ordered Cd$_{0.6}$Hg$_{0.2}$Zn$_{0.2}$Se (Cm) by Stillinger-Weber (force field) => Voigt–Reuss–Hill shear modulus 28.11 GPa, Young's modulus (Voigt–Reuss–Hill average) 72.20 GPa, VRH Poisson's ratio 0.284, aggregate compressional wave velocity V$_{P}$ 3.877 km/s, transverse wave speed c$_{T}$ in a polycrystalline solid 2.128 km/s, θ$_{D}$ from the mean sound velocity 236.3 K
rock-salt magnesium telluride, started as P3121 by PBE+D3 => Voigt–Reuss–Hill shear modulus 34.06 GPa, Young's modulus (Voigt–Reuss–Hill average) 83.37 GPa, total energy with respect to the NaCl-type structure 2.00 meV per atom